We ran r2SCAN on a N interstitial (Nᵢ) in cubic BAs and found that its closest nitrogen–boron distance, charge state +1 is 1.38 angstrom and its closest nitrogen–boron distance, charge state 0 is 1.46 angstrom.

When N at the C position (N_C) in B₄C (space group Cm, No. 8) (on the 2a site with 4 B neighbours at a mean 1.56 Å) is calculated with DD-RSH-CAM, the closest nitrogen–boron distance, charge state +1 is 1.39 angstrom, the N off-site displacement, q = +1 is 0.02 angstrom, the closest nitrogen–boron distance, charge state -1 is 1.40 angstrom and the N off-site displacement, q = -1 is 0.63 angstrom.